Compound	Theory	Remark	Refractive index at 1550 nm
As23Te68S9 glass (at.%)	r2SCAN with HSE06's shift	a learned potential made the glass	4.521